Calculated properties

* bare W(110), full inhibitor layer of diethyl sulfide (bound by Et2S → C2H5S* + C2H5*), 1.48 nm² cell, 2.7 molecules per nm²: optB88-vdW//r2SCAN+rVV10 (remark: r2SCAN+rVV10 missed its lab check on layers' densities and losses) mean energy of reaction per molecule -2.88 eV, energy change on re-adsorption of the most loosely bound inhibitor molecule -2.61 eV